First-principles data

r2SCAN meta-GGA gives F5 Rb2 Sc1 in C2/m, monoclinic a bulk elastic modulus of 34 GPa.